compound & case & theory & remark & core-electron binding energy shift ΔCEBE of In 3d from the In mean in the defect-free film [eV] \\
\hline
amorphous InGaZnO4 of low density (5.24 g/cm³) & In atom (neighbours O at 2.06, 2.07, 2.09 and 2.30 Å; H at 1.80 Å; nearest metal Zn at 2.98 Å; 1.8 Å from the defect) at an O vacancy holding one H (charge +1; as H on metal; the missing O was bonded to 2 In and 2 Zn; nearest metals In at 2.0 Å, Zn at 2.2 Å, In at 2.2 Å, Zn at 2.3 Å and Ga at 3.4 Å) & r2SCAN ΔSCF & not checked against measurements; a learned potential made the glass; without the cell's charged background, about 0.2 eV higher per unit of positive charge & -0.05 \\